Q: What does r2SCAN meta-GGA give for the (010) facet of Ta₂WMo₂ [Fmmm, no. 69] (6.9 Å thick)?
A: The near-Fermi-level density of states (DOS, window half-width ≈ 0.2 eV) is 0.921 states/eV per atom.

Q: What does r2SCAN meta-GGA give for the (100) facet of D022 Ni₃Nb (3.6 Å thick)?
A: The near-Fermi-level density of states (DOS, window half-width ≈ 0.2 eV) is 1.440 states/eV per atom.

Q: What does DFT (PBEsol) give for the (111) facet of Sn [Fm3̄m, no. 225] (13.7 Å thick)?
A: The near-Fermi-level density of states (DOS, window half-width ≈ 0.2 eV) is 0.518 states/eV per atom.

Task: estimate the AM05 result for the (010) surface of PdNiSi2 [Pmn21] (10.7 Å film) (remark: doubtful).
Answer: near-Fermi-level density of states (DOS, window half-width ≈ 0.2 eV) 0.333 states/eV per atom

Q: What does r2SCAN meta-GGA give for PtPdGeSi [P2₁/m, no. 11]?
A: The near-Fermi-level density of states (DOS, window half-width ≈ 0.2 eV) is 0.241 states/eV per atom.

Task: estimate the DFT-LDA result for the (010) facet of PtNiSi₂ [Pmc2₁, no. 26] (11.7 Å thick).
Answer: near-Fermi-level density of states (DOS, window half-width ≈ 0.2 eV) 0.479 states/eV per atom

Q: What does DFT (PBE) give for the (010) facet of CoPtGeSi [Pmc2₁, no. 26] (12.1 Å thick)?
A: The near-Fermi-level density of states (DOS, window half-width ≈ 0.2 eV) is 0.355 states/eV per atom.

Task: estimate the DFT (PBEsol) result for Nb₂CN [Imm2, no. 44].
Answer: near-Fermi-level density of states (DOS, window half-width ≈ 0.2 eV) 0.501 states/eV per atom and Fermi velocity averaged over the Fermi surface 3.485 10⁵ m/s

Task: estimate the r2SCAN meta-GGA result for a (110) surface slab of IrCoAl₂ (roughly 8 Å in thickness, outermost Al sites occupied by Ni).
Answer: near-Fermi-level density of states (DOS, window half-width ≈ 0.2 eV) 0.719 states/eV per atom, spin polarization P close to the Fermi level -41.20 % and maximum site-projected spin moment 1.938 μB

Q: What does DFT (PBE) give for the (010) facet of cementite-type Pd₃P (7.4 Å thick)?
A: The near-Fermi-level density of states (DOS, window half-width ≈ 0.2 eV) is 0.377 states/eV per atom.

Task: estimate the PBE+D3(BJ) result for a two-dimensional (2D) nanosheet of InPN₂ [P3m1, no. 156] (4-layer).
Answer: near-Fermi-level density of states (DOS, window half-width ≈ 0.2 eV) 0.207 states/eV per atom

Q: What does vdW-DF-cx give for the (010) facet of ordered RuP₀.₅As₀.₅ [Pmc2₁, no. 26] (6.5 Å thick)?
A: The near-Fermi-level density of states (DOS, window half-width ≈ 0.2 eV) is 0.601 states/eV per atom.

Task: estimate the DFT (PBE) result for Al [Fm-3m].
Answer: near-Fermi-level density of states (DOS, window half-width ≈ 0.2 eV) 0.392 states/eV per atom and Fermi velocity averaged over the Fermi surface 15.04 10⁵ m/s

Q: What does DFT (PBE) give for gamma-TiAl [P4/mmm]?
A: The near-Fermi-level density of states (DOS, window half-width ≈ 0.2 eV) is 0.899 states/eV per atom and the Fermi velocity averaged over the Fermi surface is 3.711 10⁵ m/s.

Q: What does r2SCAN meta-GGA give for the (100) facet of ordered TiGe₀.₅Si₁.₅ [C2, no. 5] (4.2 Å thick)?
A: The near-Fermi-level density of states (DOS, window half-width ≈ 0.2 eV) is 0.480 states/eV per atom.

Q: What does rev-vdW-DF2 give for the (11-20) surface of θ-TaN [P-6m2] (5.9 Å film)?
A: The near-Fermi-level density of states (DOS, window half-width ≈ 0.2 eV) is 0.568 states/eV per atom.

Q: What does DFT (PBEsol) give for bcc Ta?
A: The near-Fermi-level density of states (DOS, window half-width ≈ 0.2 eV) is 1.306 states/eV per atom and the Fermi velocity averaged over the Fermi surface is 6.119 10⁵ m/s.

Task: estimate the DFT (PBE) result for the (010) facet of LuRuB₄ [Pbam, no. 55] (11.4 Å thick).
Answer: near-Fermi-level density of states (DOS, window half-width ≈ 0.2 eV) 0.265 states/eV per atom

Task: estimate the DFT (PBEsol) result for the (100) facet of ordered Pt₂Ge₀.₅Si₀.₅ [C2/m, no. 12] (6.6 Å thick) (remark: doubtful).
Answer: near-Fermi-level density of states (DOS, window half-width ≈ 0.2 eV) 0.217 states/eV per atom

Q: What does PBE+D3 give for a (110) surface slab of MgAu (roughly 9 Å in thickness, outermost Mg sites occupied by Cd)?
A: The near-Fermi-level density of states (DOS, window half-width ≈ 0.2 eV) is 0.334 states/eV per atom.

Q: What does DFT (PBE) give for silver subfluoride (Ag₂F)?
A: The near-Fermi-level density of states (DOS, window half-width ≈ 0.2 eV) is 0.129 states/eV per atom.

Q: What does PW91 give for the (010) facet of Mo₃Al [Immm, no. 71] (6.6 Å thick)?
A: The near-Fermi-level density of states (DOS, window half-width ≈ 0.2 eV) is 0.919 states/eV per atom.

Task: estimate the DFT-LDA result for Mo₃CrN₄ [P3̄m1, no. 164] (remark: doubtful).
Answer: near-Fermi-level density of states (DOS, window half-width ≈ 0.2 eV) 0.511 states/eV per atom

Task: estimate the DFT (PBEsol) result for the (101̄0) facet of ordered Ta₀.₅Nb₀.₅N [P3̄m1, no. 164] (7.5 Å thick).
Answer: near-Fermi-level density of states (DOS, window half-width ≈ 0.2 eV) 0.455 states/eV per atom

Q: What does DFT (PBE) give for a (101) film of CuO (about 8 Å thick)?
A: The near-Fermi-level density of states (DOS, window half-width ≈ 0.2 eV) is 0.714 states/eV per atom.

Task: estimate the rSCAN result for SrGa4 [I4/mmm].
Answer: near-Fermi-level density of states (DOS, window half-width ≈ 0.2 eV) 0.185 states/eV per atom

Task: estimate the DFT (PBE) result for a (10-10) film of Pt2Al3 (about 11 Å thick).
Answer: near-Fermi-level density of states (DOS, window half-width ≈ 0.2 eV) 0.291 states/eV per atom

Q: What does DFT-LDA give for the (110) facet of Mn₂NiAu [P4/mmm, no. 123] (6.3 Å thick)?
A: The near-Fermi-level density of states (DOS, window half-width ≈ 0.2 eV) is 0.680 states/eV per atom and the maximum site-projected spin moment is 3.812 μB.

Task: estimate the PBE+D3(BJ) result for Sr₂CuO₄ [I4/mmm, no. 139] (remark: doubtful).
Answer: near-Fermi-level density of states (DOS, window half-width ≈ 0.2 eV) 0.426 states/eV per atom

Task: estimate the DFT (PBE) result for the (100) facet of FeNiB₂ [Pmn2₁, no. 31] (7.7 Å thick) (remark: doubtful).
Answer: near-Fermi-level density of states (DOS, window half-width ≈ 0.2 eV) 0.450 states/eV per atom

Q: What does DFT (PBEsol) give for the (112̄0) facet of InCu₂Sb [P6̄m2, no. 187] (12.6 Å thick)?
A: The near-Fermi-level density of states (DOS, window half-width ≈ 0.2 eV) is 0.389 states/eV per atom.

Q: What does DFT (PBEsol) give for the (101̄1) facet of CdAl₄ [R3̄m, no. 166] (7.5 Å thick)?
A: The near-Fermi-level density of states (DOS, window half-width ≈ 0.2 eV) is 0.389 states/eV per atom.